formula, space group, case, theory, result
Nb5Pb, Cmmm, +1% biaxial strain in the (010) plane, DFT (PBEsol), calculated energy band gap 0.0 eV
Al2In2PAsSb2, No. 38, -, r²SCAN50, calculated min. direct gap 2.761 eV
Y2Ni3, No. 64, at the lattice parameters of Sc2Ni3, HSE06 hybrid DFT, electronic DOS in a window of about ±0.2 eV centered on the Fermi energy 0.346 states/eV per atom; G_Hill 44.41 GPa; VRH-averaged elastic modulus E 122.9 GPa; Poisson's ratio from the Hill-averaged bulk and shear moduli 0.384; longitudinal wave speed cL in a polycrystal 5.487 km/s; aggregate shear-wave velocity VS 2.379 km/s
Fe6SnSi, P4/mmm, +1.2% uniaxial strain along [110], r2SCAN meta-GGA, magnetization M 1.7 Bohr magnetons per atom
Fe2IrB3, No. 155, -, RPA@r²SCAN, formation energy from the elements -0.1 eV per atom
Mg3La3IrPd2, No. 189, -, DFT (PBEsol), electronic DOS in a window of about ±0.2 eV centered on the Fermi energy 0.687 states/eV per atom
Pb2Li2STeF2, No. 99, -, DFT-LDA, conduction-band effective mass 0.27 m0
Ga2Al4AsBi5, No. 156, -, DFT-LDA, calculated energy band gap 0.0 eV